* cubic La₄Rh₃ (No. 220), (100) slab: r2SCAN+rVV10 (remark: perhaps lowered by a distortion) surface energy σ 1.07 J m-2
* La2MgO4 (Cmce), (100) surface: r2SCAN (remark: may be polar) surface energy σ 2.37 J m-2
* triclinic Ba₄Sn₁₁RuO₁₆ (No. 1), (01-1) slab: r2SCAN surface energy σ 0.37 J m-2
* cubic Li₂MgIr (No. 215), (211) slab: r2SCAN surface energy σ 0.90 J m-2
* Mg3Ag2 (I4/mmm), (107) surface: r2SCAN surface energy σ 0.90 J m-2
* tetragonal Nb₄NiGa (No. 124), (001) slab, NM calculation: r2SCAN surface energy σ 2.59 J m-2
* hexagonal Hf₂Ti₃Ge₃ (No. 193), (0001) slab: r2SCAN surface energy σ 1.69 J m-2
* cubic Sb₄SiSe₈ (No. 216), (100) slab: r2SCAN+rVV10 surface energy σ 0.23 J m-2